compound & symmetry & case & functional & remark & result \\
\hline
clean (111) surface of iridium & - & loss peak (mostly the antisymmetric C-H stretch of CH3 bonded to C) in the infrared difference spectrum (after less before, reacting groups only, field normal to the surface, 20 cm-1 line width) of the step Et* + H* → C2H6 (earlier: C2H6 dissociates at a bond to H), 1.0 nm² supercell & r2SCAN+rVV10 & such values missed their lab check in r2SCAN+rVV10; the product may have lower forms & harmonic wavenumber 3024 cm-1 \\
α-quartz SiO$_{2}$(10$\bar{1}$0) with 7.6 vicinal silanols per nm² & - & band of the O-H stretch of hydrogen-bonded OH bonded to Si (the higher in wavenumber of 2 such; one mode per cell) at the reacting site after the step O-H* + HfCl4 → O-HfCl3* + HCl, 1.3 nm² supercell & r2SCAN+rVV10 & such values missed their lab check in r2SCAN+rVV10; the product may have lower forms & harmonic wavenumber 3553 cm-1; harmonic wavenumber with D in place of H 2590 cm-1 \\
a-InGaZnO$_{4}$ surface at a coverage of 6.9 OH/nm² & - & band of the bend of OH bonded to Ga and In (the 2nd highest in wavenumber of 3 such; one mode per cell) at the reacting site after the step O-H* + O-SiH2(NEt2)* → (O)2SiH2* + HNEt2 (earlier: SiH2(NEt2)2 binds at O-H and loses NEt2 as HNEt2), 1.2 nm² supercell & rev-vdW-DF2 & such values missed their lab check in r2SCAN+rVV10; one small patch, and a learned potential made the glass; the product may have lower forms & harmonic wavenumber 927 cm-1 \\
zinc-blende AlAs & F-43m & O on As's site next to a vacancy of Al, charge 0, C3v symmetry, local vibrational mode: the highest of 5, 2-fold degenerate & r2SCAN & the ground state's spin is unsure & harmonic wavenumber 474 cm-1; harmonic wavenumber (64-site cell, one k-point) 480 cm-1; harmonic wavenumber (¹⁸O in place of ¹⁶O at the defect's O) 454 cm-1 \\
hydroxylated α-Al$_{2}$O$_{3}$(0001) slab bearing 15.3 bridging OH per square nanometer of surface & - & band of the O-H stretch of weakly hydrogen-bonded OH bonded to two Al (the lower in wavenumber of 2 such; one mode per cell) at the reacting site before the step O-SiMe3* + AlMe3 → O-AlMe2* + SiMe4 (earlier: SiMe3(NMe2) binds at O-H and loses NMe2 as HNMe2), 1.4 nm² supercell & r2SCAN+rVV10 & such values missed their lab check in r2SCAN+rVV10 & harmonic wavenumber 3853 cm-1; harmonic wavenumber with D in place of H 2803 cm-1 \\
wurtzite GaN & P63mc & O on N's site next to Sn on Ga's site, charge 0, Cs symmetry, local vibrational mode: the only one, in a phonon gap & PBEsol at r2SCAN's lattice & its lab check passed, but had no case like this & harmonic wavenumber 342 cm-1 \\
hydroxylated m-HfO$_{2}$($\bar{1}$11) with 2.3 terminal and 2.3 bridging OH groups per nm² & - & band of the Hf-Cl stretch of Cl bonded to Hf (2 modes per cell) at the reacting site after the step O-HfCl3* + H2O → O-HfCl2(OH)* + HCl (earlier: HfCl4 binds at O-H and loses Cl as HCl), 1.3 nm² supercell & rev-vdW-DF2 & such values missed their lab check in r2SCAN+rVV10; the product may have lower forms; less sure, as it couples to atoms that were held & harmonic wavenumber (intensity-weighted mean) 347 cm-1 \\
β-Si$_{3}$N$_{4}$(0001) (NH$_{2}$: 6.0 nm⁻², NH: 6.0 nm⁻²) & - & band of the Si-N stretch of NH2 bonded to Hf and Si (one mode per cell) at the reacting site after the step N-Hf(NH2)(NMe2)2* + NH3 → N-Hf(NH2)2(NMe2)* + HNMe2 (earlier: Hf(NMe2)4 binds at N-H and loses NMe2 as HNMe2, then NH3 replaces the grafted group's NMe2 with NH2, releasing HNMe2), 1.5 nm² supercell & r2SCAN+rVV10 & such values missed their lab check in r2SCAN+rVV10; the product may have lower forms & harmonic wavenumber 797 cm-1; harmonic wavenumber with D in place of H 775 cm-1 \\